Relaxed structures from a DFT study of Co substituting for Ni at the coincidence interface of NiAl(110) with Ta-terminated WC-type TaN(0001)

They can include metastable forms and reference structures, such as a clean host or a free molecule. Learned potentials proposed many of the starting structures, and made any amorphous part.

A slab (Al78CoN60Ni77Ta80, net moment 7 μB), relaxed in r2SCAN with the first 66 atoms held:
296
Lattice="-8.5906 8.0993 0 -5.7271 -12.149 0 0 0 34.22" pbc="T T F"
N -5.776 -12.077 13.678
N -7.926 -10.06 13.691
N -5.057 -9.253 13.666
N -7.192 -7.238 13.715
N -4.347 -6.405 13.658
N -9.377 -5.212 13.719
N -6.496 -4.389 13.7
N -3.619 -3.574 13.664
N -11.529 -3.186 13.681
N -8.662 -2.391 13.712
N -5.774 -1.571 13.706
N -2.891 -0.736 13.701
N -10.801 -0.348 13.687
N -7.946 0.446 13.712
N -5.075 1.257 13.721
N -10.095 2.502 13.665
N -7.24 3.281 13.685
N -4.354 4.089 13.689
N -9.35 5.323 13.689
N -6.504 6.116 13.692
Ta -6.258 -10.439 15.127
Ta -10.57 -6.49 15.116
Ta -4.807 -4.744 15.087
Ta -12.706 -4.4 15.136
Ta -1.972 -3.976 15.134
Ta -4.045 -1.955 15.143
Ta -12.017 -1.556 15.139
Ta -1.183 -1.141 15.142
Ta -11.3 1.288 15.13
Ta -8.502 2.066 15.136
Ta -8.389 -8.433 15.154
Ta -5.473 -7.631 15.151
Ta -7.681 -5.612 15.211
Ta -9.924 -3.611 15.167
Ta -6.971 -2.798 15.161
Ta -9.159 -0.771 15.153
Ta -6.274 0.002 15.209
Ta -3.388 0.92 15.209
Ta -5.632 2.887 15.154
Ta -7.689 4.861 15.161
Ni -6.776 -7.657 17.292
Ni -6.16 -3.87 17.343
Ni -3.618 -3.742 17.341
Ni -8.66 -3.427 17.311
Ni -9.226 4.608 17.335
Al -5 -9.488 17.447
Ni -9.249 -7.402 17.401
Al -4.876 -5.99 17.439
Ni -12.14 -3.371 17.392
Ni -11.786 0.283 17.415
Ni -0.622 0.339 17.368
Ni -8.971 0.642 17.386
Ni -6.026 4.74 17.429
Al -7.783 -9.829 17.483
Al -10.506 -5.218 17.467
Al -10.401 -1.681 17.462
Al -2.237 -1.731 17.526
Al -7.613 -1.33 17.498
Al -10.517 2.52 17.458
Al -7.501 2.811 17.491
Al -7.726 6.531 17.461
Al -5.051 -1.598 17.575
Ni -3.52 0.257 17.595
Ni -6.215 0.777 17.558
Al -4.656 2.576 17.6
Al -7.745 -5.571 17.841
Ta -6.258 -10.475 6.503
Ta -8.406 -8.45 6.508
Ta -5.543 -7.64 6.502
Ta -10.552 -6.427 6.508
Ta -7.69 -5.615 6.509
Ta -4.827 -4.804 6.502
Ta -12.7 -4.401 6.503
Ta -1.962 -3.995 6.5
Ta -9.836 -3.592 6.508
Ta -6.974 -2.78 6.509
Ta -4.111 -1.969 6.506
Ta -11.984 -1.566 6.502
Ta -1.247 -1.16 6.503
Ta -9.119 -0.757 6.507
Ta -6.257 0.053 6.511
Ta -3.395 0.864 6.509
Ta -11.268 1.269 6.5
Ta -8.404 2.077 6.505
Ta -5.541 2.887 6.509
Ta -7.688 4.913 6.504
N -5.781 -12.094 7.971
N -7.931 -10.069 7.976
N -5.066 -9.259 7.97
N -7.215 -7.234 7.976
N -4.35 -6.424 7.968
N -12.223 -6.021 7.973
N -9.361 -5.211 7.978
N -6.5 -4.399 7.976
N -3.634 -3.588 7.97
N -11.507 -3.186 7.973
N -8.645 -2.376 7.978
N -5.783 -1.565 7.979
N -2.918 -0.753 7.975
N -10.791 -0.351 7.971
N -7.928 0.458 7.977
N -5.066 1.268 7.98
N -10.075 2.485 7.969
N -7.212 3.293 7.975
N -4.35 4.103 7.978
N -9.36 5.32 7.97
Ta -6.262 -10.47 9.376
Ta -8.41 -8.447 9.384
Ta -5.546 -7.635 9.376
Ta -10.557 -6.425 9.383
Ta -7.695 -5.612 9.387
Ta -4.831 -4.8 9.374
Ta -12.704 -4.398 9.377
Ta -1.965 -3.99 9.373
Ta -9.841 -3.589 9.384
Ta -6.978 -2.778 9.386
Ta -4.114 -1.965 9.381
Ta -11.988 -1.563 9.375
Ta -1.25 -1.156 9.378
Ta -9.125 -0.754 9.383
Ta -6.262 0.056 9.39
Ta -3.398 0.868 9.387
Ta -11.272 1.273 9.372
Ta -8.409 2.08 9.379
Ta -5.546 2.889 9.386
Ta -7.693 4.916 9.378
N -5.781 -12.09 10.821
N -7.933 -10.067 10.83
N -5.067 -9.255 10.82
N -7.216 -7.228 10.834
N -4.351 -6.42 10.815
N -9.36 -5.211 10.836
N -6.505 -4.399 10.831
N -3.634 -3.581 10.818
N -11.509 -3.185 10.825
N -8.648 -2.376 10.834
N -5.784 -1.563 10.836
N -2.918 -0.748 10.831
N -10.793 -0.349 10.823
N -7.93 0.457 10.834
N -5.067 1.267 10.84
N -10.078 2.487 10.818
N -7.216 3.291 10.829
N -4.353 4.099 10.832
N -9.36 5.325 10.822
N -6.499 6.127 10.825
Ta -4.83 -4.795 12.249
Ta -6.259 -10.466 12.259
Ta -8.408 -8.447 12.274
Ta -5.544 -7.629 12.261
Ta -10.557 -6.43 12.267
Ta -7.693 -5.613 12.292
Ta -12.704 -4.401 12.261
Ta -1.963 -3.984 12.253
Ta -9.842 -3.593 12.277
Ta -6.981 -2.778 12.279
Ta -4.11 -1.957 12.27
Ta -11.988 -1.561 12.26
Ta -1.246 -1.15 12.267
Ta -9.127 -0.759 12.274
Ta -6.261 0.051 12.289
Ta -3.397 0.869 12.286
Ta -11.273 1.277 12.254
Ta -8.413 2.075 12.266
Ta -5.548 2.88 12.277
Ta -7.694 4.914 12.266
Ni -3.434 -5.672 19.426
Al -13.468 -3.558 19.448
Ni -11.995 -1.538 19.424
Ni -6.352 -9.675 19.49
Al -4.869 -7.682 19.484
Al -10.543 -7.567 19.54
Ni -11.953 -5.514 19.453
Al -4.855 -3.612 19.502
Al -2.028 -3.605 19.462
Al -10.519 -3.492 19.49
Ni -9.03 -1.502 19.509
Al -2.006 0.427 19.514
Al -10.501 0.481 19.459
Al -7.671 0.562 19.531
Ni -9.09 2.553 19.454
Al -7.677 4.611 19.462
Ni -9.184 6.549 19.459
Al -7.747 -7.633 19.559
Ni -6.206 -5.629 19.615
Al -7.642 -3.535 19.556
Ni -3.508 -1.568 19.588
Ni -6.283 -1.499 19.618
Al -4.86 0.507 19.597
Ni -3.382 2.485 19.602
Ni -6.216 2.58 19.571
Ni -9.197 -5.557 19.654
Al -4.84 -9.63 21.499
Ni -6.257 -7.591 21.544
Ni -12.02 -3.535 21.478
Ni -3.409 -3.518 21.53
Al -10.561 -1.536 21.505
Al -1.97 -1.535 21.538
Ni -11.972 0.473 21.482
Ni -9.135 0.494 21.536
Ni -0.546 0.489 21.519
Al -10.567 2.521 21.492
Al -7.72 2.534 21.54
Ni -9.142 4.549 21.468
Ni -6.283 4.529 21.529
Al -7.709 6.574 21.496
Al -7.688 -9.627 21.575
Ni -9.144 -7.59 21.596
Al -10.613 -5.567 21.583
Al -7.692 -5.58 21.585
Al -4.789 -5.59 21.561
Ni -9.136 -3.572 21.552
Ni -6.248 -3.573 21.578
Al -7.709 -1.532 21.587
Al -4.856 -1.523 21.606
Ni -6.284 0.517 21.602
Ni -3.401 0.488 21.584
Al -4.832 2.526 21.593
Al -4.814 -7.593 23.548
Al -13.428 -3.549 23.537
Al -1.96 -3.549 23.541
Al -10.571 0.493 23.545
Al -7.725 4.543 23.544
Ni -6.241 -9.608 23.568
Al -7.686 -7.592 23.579
Ni -12.033 -5.589 23.578
Ni -9.148 -5.579 23.6
Ni -6.246 -5.565 23.599
Ni -3.379 -5.568 23.572
Al -10.593 -3.559 23.55
Al -7.708 -3.558 23.58
Al -4.815 -3.548 23.581
Ni -12 -1.526 23.557
Ni -9.16 -1.543 23.58
Ni -6.277 -1.541 23.608
Ni -3.383 -1.512 23.592
Al -7.722 0.487 23.579
Al -4.836 0.502 23.597
Al -1.958 0.511 23.575
Ni -9.152 2.511 23.566
Ni -6.3 2.515 23.587
Ni -3.399 2.54 23.595
Al -4.863 4.546 23.582
Ni -9.123 6.58 23.564
Ni -6.255 -11.642 25.576
Al -7.692 -9.615 25.601
Al -4.833 -9.615 25.592
Ni -9.139 -7.592 25.575
Ni -6.253 -7.589 25.57
Al -10.59 -5.581 25.599
Al -7.701 -5.571 25.607
Al -4.814 -5.571 25.601
Ni -12.026 -3.55 25.567
Ni -9.162 -3.559 25.566
Ni -6.254 -3.55 25.579
Ni -3.38 -3.542 25.575
Al -10.577 -1.534 25.595
Al -7.713 -1.54 25.605
Al -4.826 -1.52 25.612
Al -1.962 -1.516 25.603
Ni -11.985 0.493 25.568
Ni -9.137 0.489 25.579
Ni -6.282 0.494 25.585
Co -3.393 0.506 25.579
Al -10.561 2.521 25.598
Al -7.719 2.519 25.601
Al -4.842 2.521 25.607
Ni -9.141 4.549 25.568
Ni -6.294 4.534 25.576
Al -7.712 6.567 25.598
Ni -6.258 -9.615 27.514
Ni -12.012 -5.58 27.518
Ni -9.15 -5.576 27.506
Ni -6.256 -5.57 27.505
Ni -3.393 -5.577 27.519
Ni -12.002 -1.524 27.512
Ni -9.144 -1.535 27.512
Ni -6.277 -1.534 27.516
Ni -3.392 -1.524 27.522
Ni -9.14 2.518 27.522
Ni -6.288 2.522 27.516
Ni -3.402 2.533 27.514
Ni -9.125 6.576 27.524
Al -7.698 -7.593 27.691
Al -4.832 -7.593 27.695
Al -10.577 -3.555 27.692
Al -7.709 -3.557 27.686
Al -13.428 -3.547 27.703
Al -4.827 -3.548 27.697
Al -1.969 -3.548 27.706
Al -10.569 0.493 27.699
Al -7.708 0.49 27.702
Al -4.833 0.5 27.679
Al -1.971 0.509 27.683
Al -7.712 4.544 27.7
Al -4.846 4.545 27.693

A slab (Al78CoN60Ni77Ta80, net moment 6.9 μB), relaxed in r2SCAN with the first 66 atoms held:
296
Lattice="-8.5906 8.0993 0 -5.7271 -12.149 0 0 0 34.22" pbc="T T F"
N -5.776 -12.077 13.678
N -7.926 -10.06 13.691
N -5.057 -9.253 13.666
N -7.192 -7.238 13.715
N -4.347 -6.405 13.658
N -9.377 -5.212 13.719
N -6.496 -4.389 13.7
N -3.619 -3.574 13.664
N -11.529 -3.186 13.681
N -8.662 -2.391 13.712
N -5.774 -1.571 13.706
N -2.891 -0.736 13.701
N -10.801 -0.348 13.687
N -7.946 0.446 13.712
N -5.075 1.257 13.721
N -10.095 2.502 13.665
N -7.24 3.281 13.685
N -4.354 4.089 13.689
N -9.35 5.323 13.689
N -6.504 6.116 13.692
Ta -6.258 -10.439 15.127
Ta -10.57 -6.49 15.116
Ta -4.807 -4.744 15.087
Ta -12.706 -4.4 15.136
Ta -1.972 -3.976 15.134
Ta -4.045 -1.955 15.143
Ta -12.017 -1.556 15.139
Ta -1.183 -1.141 15.142
Ta -11.3 1.288 15.13
Ta -8.502 2.066 15.136
Ta -8.389 -8.433 15.154
Ta -5.473 -7.631 15.151
Ta -7.681 -5.612 15.211
Ta -9.924 -3.611 15.167
Ta -6.971 -2.798 15.161
Ta -9.159 -0.771 15.153
Ta -6.274 0.002 15.209
Ta -3.388 0.92 15.209
Ta -5.632 2.887 15.154
Ta -7.689 4.861 15.161
Ni -6.776 -7.657 17.292
Ni -6.16 -3.87 17.343
Ni -3.618 -3.742 17.341
Ni -8.66 -3.427 17.311
Ni -9.226 4.608 17.335
Al -5 -9.488 17.447
Ni -9.249 -7.402 17.401
Al -4.876 -5.99 17.439
Ni -12.14 -3.371 17.392
Ni -11.786 0.283 17.415
Ni -0.622 0.339 17.368
Ni -8.971 0.642 17.386
Ni -6.026 4.74 17.429
Al -7.783 -9.829 17.483
Al -10.506 -5.218 17.467
Al -10.401 -1.681 17.462
Al -2.237 -1.731 17.526
Al -7.613 -1.33 17.498
Al -10.517 2.52 17.458
Al -7.501 2.811 17.491
Al -7.726 6.531 17.461
Al -5.051 -1.598 17.575
Ni -3.52 0.257 17.595
Ni -6.215 0.777 17.558
Al -4.656 2.576 17.6
Al -7.745 -5.571 17.841
Ta -6.258 -10.475 6.503
Ta -8.406 -8.45 6.508
Ta -5.543 -7.64 6.502
Ta -10.552 -6.427 6.508
Ta -7.69 -5.615 6.509
Ta -4.827 -4.804 6.502
Ta -12.7 -4.401 6.503
Ta -1.962 -3.995 6.5
Ta -9.836 -3.592 6.508
Ta -6.974 -2.78 6.509
Ta -4.111 -1.969 6.506
Ta -11.984 -1.566 6.502
Ta -1.247 -1.16 6.503
Ta -9.119 -0.757 6.507
Ta -6.257 0.053 6.511
Ta -3.395 0.864 6.509
Ta -11.268 1.269 6.5
Ta -8.404 2.077 6.505
Ta -5.541 2.887 6.509
Ta -7.688 4.913 6.504
N -5.781 -12.094 7.971
N -7.931 -10.069 7.976
N -5.066 -9.259 7.97
N -7.215 -7.234 7.976
N -4.35 -6.424 7.968
N -12.223 -6.021 7.973
N -9.361 -5.211 7.978
N -6.5 -4.399 7.976
N -3.634 -3.588 7.97
N -11.507 -3.186 7.973
N -8.645 -2.376 7.978
N -5.783 -1.565 7.979
N -2.918 -0.753 7.975
N -10.791 -0.351 7.971
N -7.928 0.458 7.977
N -5.066 1.268 7.98
N -10.076 2.485 7.969
N -7.212 3.293 7.975
N -4.35 4.103 7.978
N -9.36 5.32 7.97
Ta -6.262 -10.47 9.376
Ta -8.41 -8.447 9.384
Ta -5.546 -7.635 9.376
Ta -10.557 -6.425 9.383
Ta -7.695 -5.612 9.387
Ta -4.831 -4.8 9.374
Ta -12.704 -4.398 9.377
Ta -1.966 -3.99 9.372
Ta -9.841 -3.589 9.384
Ta -6.978 -2.778 9.386
Ta -4.114 -1.965 9.381
Ta -11.988 -1.563 9.375
Ta -1.25 -1.156 9.378
Ta -9.125 -0.754 9.383
Ta -6.262 0.056 9.39
Ta -3.398 0.868 9.387
Ta -11.272 1.273 9.372
Ta -8.409 2.08 9.379
Ta -5.546 2.889 9.386
Ta -7.693 4.916 9.378
N -5.781 -12.09 10.821
N -7.933 -10.067 10.83
N -5.067 -9.255 10.82
N -7.216 -7.228 10.834
N -4.351 -6.42 10.815
N -9.36 -5.211 10.836
N -6.505 -4.399 10.831
N -3.635 -3.581 10.818
N -11.509 -3.185 10.825
N -8.648 -2.376 10.834
N -5.784 -1.563 10.836
N -2.918 -0.748 10.831
N -10.793 -0.349 10.823
N -7.93 0.457 10.834
N -5.067 1.267 10.84
N -10.078 2.487 10.818
N -7.216 3.291 10.829
N -4.353 4.099 10.832
N -9.36 5.325 10.822
N -6.499 6.127 10.825
Ta -4.83 -4.795 12.249
Ta -6.259 -10.466 12.259
Ta -8.408 -8.447 12.274
Ta -5.544 -7.629 12.261
Ta -10.557 -6.43 12.267
Ta -7.694 -5.613 12.292
Ta -12.704 -4.401 12.261
Ta -1.963 -3.984 12.253
Ta -9.843 -3.593 12.277
Ta -6.981 -2.778 12.279
Ta -4.11 -1.957 12.27
Ta -11.988 -1.561 12.26
Ta -1.246 -1.15 12.267
Ta -9.127 -0.759 12.274
Ta -6.261 0.051 12.289
Ta -3.397 0.869 12.286
Ta -11.273 1.277 12.254
Ta -8.413 2.075 12.266
Ta -5.548 2.88 12.277
Ta -7.694 4.914 12.266
Ni -3.435 -5.67 19.428
Al -13.468 -3.558 19.447
Ni -11.994 -1.538 19.422
Ni -6.354 -9.676 19.49
Al -4.87 -7.683 19.482
Al -10.543 -7.566 19.539
Ni -11.953 -5.513 19.454
Al -4.857 -3.613 19.5
Al -2.027 -3.606 19.46
Al -10.518 -3.491 19.488
Ni -9.029 -1.5 19.508
Al -2.007 0.426 19.516
Al -10.5 0.481 19.459
Al -7.67 0.562 19.532
Ni -9.088 2.553 19.453
Al -7.676 4.611 19.463
Ni -9.184 6.549 19.459
Al -7.748 -7.633 19.557
Ni -6.206 -5.63 19.613
Al -7.642 -3.534 19.556
Ni -3.509 -1.571 19.587
Ni -6.283 -1.498 19.619
Al -4.859 0.507 19.6
Ni -3.383 2.486 19.603
Ni -6.214 2.579 19.572
Ni -9.197 -5.555 19.654
Al -4.84 -9.633 21.497
Ni -6.26 -7.594 21.541
Ni -12.018 -3.537 21.476
Ni -3.41 -3.53 21.52
Al -10.559 -1.539 21.504
Al -1.972 -1.538 21.538
Ni -11.973 0.47 21.479
Ni -9.135 0.492 21.536
Ni -0.544 0.486 21.517
Al -10.566 2.518 21.489
Al -7.719 2.532 21.54
Ni -9.143 4.546 21.467
Ni -6.28 4.526 21.531
Al -7.707 6.571 21.499
Al -7.69 -9.628 21.577
Ni -9.144 -7.583 21.589
Al -10.614 -5.569 21.583
Al -7.69 -5.581 21.584
Al -4.793 -5.594 21.561
Ni -9.135 -3.575 21.551
Ni -6.248 -3.573 21.578
Al -7.71 -1.534 21.589
Al -4.855 -1.525 21.608
Ni -6.286 0.516 21.602
Ni -3.401 0.488 21.594
Al -4.829 2.525 21.597
Al -4.815 -7.597 23.542
Al -13.423 -3.555 23.537
Al -1.962 -3.549 23.537
Al -10.576 0.489 23.542
Al -7.725 4.539 23.541
Ni -6.24 -9.619 23.567
Al -7.684 -7.599 23.578
Ni -12.026 -5.596 23.586
Ni -9.147 -5.588 23.597
Ni -6.25 -5.568 23.603
Ni -3.381 -5.567 23.569
Al -10.59 -3.565 23.55
Al -7.707 -3.56 23.58
Al -4.816 -3.548 23.578
Ni -9.161 -1.551 23.586
Ni -11.999 -1.532 23.551
Ni -6.276 -1.536 23.611
Ni -3.382 -1.512 23.595
Al -7.727 0.483 23.582
Al -4.837 0.501 23.598
Al -1.953 0.508 23.572
Ni -9.155 2.508 23.563
Ni -6.3 2.505 23.591
Ni -3.397 2.538 23.605
Al -4.862 4.539 23.582
Ni -9.123 6.58 23.566
Ni -6.25 -11.647 25.572
Al -7.683 -9.618 25.599
Al -4.828 -9.625 25.585
Ni -9.134 -7.604 25.571
Ni -6.239 -7.593 25.568
Al -10.583 -5.592 25.613
Al -7.701 -5.579 25.617
Al -4.815 -5.57 25.599
Ni -12.014 -3.559 25.568
Ni -9.157 -3.567 25.566
Ni -6.258 -3.552 25.578
Ni -3.382 -3.539 25.571
Al -10.58 -1.541 25.595
Al -7.718 -1.54 25.609
Al -4.828 -1.522 25.611
Al -1.956 -1.522 25.6
Ni -11.991 0.493 25.566
Ni -9.161 0.486 25.577
Ni -6.288 0.491 25.58
Ni -3.385 0.5 25.579
Al -10.567 2.521 25.594
Al -7.727 2.509 25.599
Al -4.845 2.516 25.608
Ni -9.14 4.542 25.563
Ni -6.302 4.527 25.573
Al -7.711 6.563 25.599
Ni -6.249 -9.625 27.507
Ni -12.028 -5.59 27.524
Co -9.142 -5.584 27.549
Ni -6.238 -5.573 27.514
Ni -3.398 -5.576 27.52
Ni -12.007 -1.533 27.51
Ni -9.152 -1.533 27.515
Ni -6.269 -1.531 27.511
Ni -3.384 -1.521 27.515
Ni -9.154 2.511 27.519
Ni -6.294 2.512 27.508
Ni -3.395 2.519 27.508
Ni -9.128 6.572 27.524
Al -7.687 -7.605 27.683
Al -4.828 -7.6 27.699
Al -13.428 -3.555 27.703
Al -10.579 -3.56 27.693
Al -7.704 -3.553 27.687
Al -1.969 -3.551 27.7
Al -4.825 -3.545 27.692
Al -10.576 0.488 27.7
Al -7.713 0.485 27.695
Al -4.837 0.498 27.687
Al -1.963 0.505 27.695
Al -7.718 4.534 27.699
Al -4.851 4.532 27.682

A slab (Al78CoN60Ni77Ta80, net moment 3 μB), relaxed in r2SCAN with the first 66 atoms held:
296
Lattice="-8.5906 8.0993 0 -5.7271 -12.149 0 0 0 34.22" pbc="T T F"
N -5.776 -12.077 13.678
N -7.926 -10.06 13.691
N -5.057 -9.253 13.666
N -7.192 -7.238 13.715
N -4.347 -6.405 13.658
N -9.377 -5.212 13.719
N -6.496 -4.389 13.7
N -3.619 -3.574 13.664
N -11.529 -3.186 13.681
N -8.662 -2.391 13.712
N -5.774 -1.571 13.706
N -2.891 -0.736 13.701
N -10.801 -0.348 13.687
N -7.946 0.446 13.712
N -5.075 1.257 13.721
N -10.095 2.502 13.665
N -7.24 3.281 13.685
N -4.354 4.089 13.689
N -9.35 5.323 13.689
N -6.504 6.116 13.692
Ta -6.258 -10.439 15.127
Ta -10.57 -6.49 15.116
Ta -4.807 -4.744 15.087
Ta -12.706 -4.4 15.136
Ta -1.972 -3.976 15.134
Ta -4.045 -1.955 15.143
Ta -12.017 -1.556 15.139
Ta -1.183 -1.141 15.142
Ta -11.3 1.288 15.13
Ta -8.502 2.066 15.136
Ta -8.389 -8.433 15.154
Ta -5.473 -7.631 15.151
Ta -7.681 -5.612 15.211
Ta -9.924 -3.611 15.167
Ta -6.971 -2.798 15.161
Ta -9.159 -0.771 15.153
Ta -6.274 0.002 15.209
Ta -3.388 0.92 15.209
Ta -5.632 2.887 15.154
Ta -7.689 4.861 15.161
Ni -6.776 -7.657 17.292
Ni -6.16 -3.87 17.343
Ni -3.618 -3.742 17.341
Ni -8.66 -3.427 17.311
Ni -9.226 4.608 17.335
Al -5 -9.488 17.447
Ni -9.249 -7.402 17.401
Al -4.876 -5.99 17.439
Ni -12.14 -3.371 17.392
Ni -11.786 0.283 17.415
Ni -0.622 0.339 17.368
Ni -8.971 0.642 17.386
Ni -6.026 4.74 17.429
Al -7.783 -9.829 17.483
Al -10.506 -5.218 17.467
Al -10.401 -1.681 17.462
Al -2.237 -1.731 17.526
Al -7.613 -1.33 17.498
Al -10.517 2.52 17.458
Al -7.501 2.811 17.491
Al -7.726 6.531 17.461
Al -5.051 -1.598 17.575
Ni -3.52 0.257 17.595
Ni -6.215 0.777 17.558
Al -4.656 2.576 17.6
Al -7.745 -5.571 17.841
Co -9.331 -5.241 4.685
Ta -6.263 -10.477 6.5
Ta -8.41 -8.44 6.495
Ta -5.536 -7.642 6.504
Ta -10.571 -6.441 6.497
Ta -7.665 -5.62 6.501
Ta -4.82 -4.801 6.506
Ta -12.692 -4.402 6.494
Ta -1.963 -3.993 6.498
Ta -9.842 -3.573 6.495
Ta -6.982 -2.787 6.501
Ta -4.116 -1.966 6.503
Ta -11.986 -1.56 6.503
Ta -1.245 -1.157 6.501
Ta -9.121 -0.749 6.51
Ta -6.258 0.049 6.509
Ta -3.392 0.866 6.507
Ta -11.266 1.272 6.504
Ta -8.407 2.077 6.506
Ta -5.548 2.879 6.51
Ta -7.695 4.91 6.508
N -5.779 -12.094 7.963
N -7.932 -10.066 7.966
N -5.065 -9.258 7.971
N -7.21 -7.245 7.979
N -4.347 -6.423 7.97
N -9.361 -5.211 7.965
N -6.489 -4.392 7.981
N -3.633 -3.586 7.97
N -11.519 -3.182 7.974
N -8.638 -2.368 7.98
N -5.784 -1.567 7.971
N -2.918 -0.752 7.971
N -10.791 -0.349 7.972
N -7.928 0.459 7.978
N -5.067 1.266 7.978
N -10.075 2.486 7.97
N -7.214 3.291 7.976
N -4.349 4.091 7.979
N -9.362 5.321 7.971
N -6.511 6.128 7.976
Ta -6.261 -10.47 9.375
Ta -8.41 -8.448 9.382
Ta -5.547 -7.636 9.378
Ta -10.556 -6.425 9.382
Ta -7.695 -5.612 9.387
Ta -4.83 -4.799 9.377
Ta -12.705 -4.398 9.376
Ta -1.966 -3.989 9.374
Ta -9.841 -3.59 9.383
Ta -6.978 -2.777 9.385
Ta -4.113 -1.964 9.38
Ta -11.988 -1.563 9.377
Ta -1.25 -1.155 9.377
Ta -9.124 -0.755 9.385
Ta -6.261 0.055 9.389
Ta -3.398 0.868 9.385
Ta -11.272 1.273 9.375
Ta -8.408 2.08 9.381
Ta -5.546 2.889 9.386
Ta -7.693 4.916 9.38
N -5.781 -12.09 10.82
N -7.933 -10.067 10.829
N -5.068 -9.256 10.82
N -7.217 -7.229 10.834
N -4.351 -6.42 10.818
N -9.36 -5.212 10.833
N -6.505 -4.399 10.832
N -3.634 -3.58 10.819
N -11.51 -3.186 10.826
N -8.648 -2.376 10.835
N -5.784 -1.563 10.836
N -2.918 -0.748 10.83
N -10.793 -0.349 10.825
N -7.929 0.457 10.834
N -5.067 1.266 10.839
N -10.078 2.487 10.819
N -7.216 3.29 10.831
N -4.353 4.099 10.832
N -9.361 5.325 10.822
N -6.5 6.128 10.826
Ta -4.83 -4.795 12.25
Ta -6.259 -10.466 12.259
Ta -8.408 -8.447 12.273
Ta -5.545 -7.629 12.261
Ta -10.557 -6.43 12.266
Ta -7.694 -5.613 12.291
Ta -12.704 -4.401 12.26
Ta -1.963 -3.984 12.253
Ta -9.843 -3.594 12.275
Ta -6.981 -2.778 12.279
Ta -4.109 -1.957 12.27
Ta -11.988 -1.562 12.26
Ta -1.245 -1.15 12.266
Ta -9.127 -0.76 12.274
Ta -6.26 0.051 12.289
Ta -3.396 0.869 12.286
Ta -11.273 1.277 12.255
Ta -8.412 2.075 12.267
Ta -5.548 2.88 12.277
Ta -7.694 4.914 12.267
Ni -3.439 -5.669 19.429
Al -13.466 -3.56 19.448
Ni -11.994 -1.537 19.423
Ni -6.354 -9.678 19.49
Al -4.873 -7.682 19.483
Al -10.54 -7.566 19.541
Ni -11.948 -5.514 19.459
Al -4.861 -3.615 19.499
Al -2.027 -3.607 19.457
Al -10.516 -3.492 19.49
Ni -9.029 -1.498 19.506
Al -2.006 0.424 19.514
Al -10.501 0.482 19.458
Al -7.67 0.563 19.529
Ni -9.085 2.553 19.453
Al -7.672 4.612 19.461
Ni -9.182 6.547 19.46
Al -7.75 -7.634 19.559
Ni -6.216 -5.63 19.621
Al -7.646 -3.536 19.558
Ni -3.512 -1.572 19.586
Ni -6.285 -1.5 19.616
Al -4.86 0.505 19.598
Ni -3.383 2.482 19.601
Ni -6.212 2.579 19.569
Ni -9.194 -5.555 19.661
Al -4.84 -9.634 21.496
Ni -6.267 -7.595 21.543
Ni -12.011 -3.538 21.475
Ni -3.413 -3.536 21.513
Al -10.56 -1.537 21.502
Al -1.975 -1.539 21.531
Ni -11.975 0.471 21.479
Ni -9.132 0.49 21.534
Ni -0.543 0.483 21.516
Al -10.563 2.516 21.482
Al -7.716 2.534 21.535
Ni -9.139 4.55 21.462
Ni -6.273 4.529 21.528
Al -7.7 6.572 21.501
Al -7.691 -9.631 21.575
Ni -9.143 -7.587 21.597
Al -10.603 -5.57 21.602
Al -7.701 -5.582 21.605
Al -4.801 -5.596 21.564
Ni -9.136 -3.571 21.558
Ni -6.255 -3.577 21.578
Al -7.708 -1.535 21.587
Al -4.858 -1.528 21.603
Ni -6.286 0.515 21.6
Ni -3.404 0.487 21.591
Al -4.831 2.524 21.594
Al -4.813 -7.598 23.538
Al -13.424 -3.557 23.532
Al -1.962 -3.55 23.528
Ni -11.998 -1.533 23.549
Al -10.572 0.488 23.54
Ni -9.15 2.513 23.549
Al -7.725 4.543 23.533
Ni -6.241 -9.618 23.564
Al -7.687 -7.6 23.587
Ni -12.015 -5.594 23.602
Ni -6.262 -5.572 23.618
Ni -3.368 -5.568 23.552
Al -10.588 -3.566 23.557
Al -7.708 -3.563 23.588
Al -4.815 -3.553 23.57
Ni -9.158 -1.543 23.578
Ni -6.274 -1.543 23.607
Ni -3.387 -1.517 23.583
Al -7.724 0.483 23.581
Al -4.84 0.498 23.597
Al -1.957 0.508 23.569
Ni -6.302 2.509 23.587
Ni -3.401 2.528 23.597
Al -4.862 4.541 23.59
Ni -9.134 6.58 23.55
Ni -9.148 -5.589 23.671
Ni -6.257 -11.646 25.57
Al -7.682 -9.615 25.595
Al -4.828 -9.626 25.58
Ni -9.137 -7.612 25.578
Ni -6.23 -7.581 25.56
Al -4.787 -5.572 25.571
Ni -12.021 -3.574 25.56
Ni -9.156 -3.56 25.572
Ni -6.245 -3.568 25.569
Ni -3.373 -3.543 25.564
Al -10.581 -1.546 25.591
Al -7.706 -1.545 25.608
Al -4.823 -1.523 25.603
Al -1.968 -1.515 25.587
Ni -11.984 0.489 25.564
Ni -9.156 0.465 25.579
Ni -6.287 0.489 25.583
Ni -3.389 0.519 25.58
Al -10.555 2.512 25.58
Al -7.731 2.507 25.592
Al -4.856 2.519 25.608
Ni -9.148 4.543 25.556
Ni -6.316 4.539 25.565
Al -7.737 6.564 25.573
Al -10.558 -5.594 25.701
Al -7.729 -5.579 25.706
Ni -6.239 -9.628 27.503
Ni -12.123 -5.593 27.498
Ni -6.145 -5.573 27.485
Ni -3.37 -5.586 27.508
Ni -9.148 -1.616 27.521
Ni -12.017 -1.535 27.506
Ni -6.235 -1.519 27.51
Ni -3.379 -1.511 27.511
Ni -9.158 2.496 27.514
Ni -6.326 2.497 27.508
Ni -3.399 2.598 27.513
Ni -9.159 6.579 27.512
Al -7.642 -7.592 27.636
Al -10.623 -3.581 27.643
Al -7.646 -3.561 27.64
Al -4.907 4.539 27.636
Al -4.811 -7.606 27.708
Al -13.446 -3.553 27.713
Al -1.969 -3.554 27.698
Al -4.8 -3.542 27.699
Al -10.559 0.458 27.699
Al -7.725 0.456 27.692
Al -4.826 0.524 27.684
Al -1.981 0.532 27.695
Al -7.743 4.527 27.708
